Simulation summary

* iridium dioxide (space group P42/mnm), zinc-for-oxygen substitution: RPBE on r2SCAN geometries (remark: not checked against measurements) solution energy (against bulk Zn and O2) 3.85 eV
* amorphous Ta3N5, one triplet O2 molecule, at one cell's lowest site, centred 2.32 Å from the nearest atom of the undisturbed glass, closest contact O to Ta 2.23 Å: rev-vdW-DF2 on r2SCAN+rVV10 geometries (remark: not checked against measurements; a learned potential made the glass; bonds of the glass change; the search can miss sites where the gas takes an electron or reacts; for the intact gas, which may also react with the glass; the gas is partly an ion, which semilocal DFT favours; some of the gas's spin passes to the glass) solution energy (from the free gas, negative if bound) -0.17 eV
* purple gold (space group Fm-3m), titanium-for-gold substitution: PBEsol on r2SCAN geometries (remark: not checked against measurements) solution energy (against bulk Ti and bulk Au) 3.60 eV
* trinickel silicide (space group Pm-3m), osmium-for-silicon substitution: optB86b-vdW on r2SCAN geometries (remark: not checked against measurements) solution energy (against bulk Os and bulk Si) 3.06 eV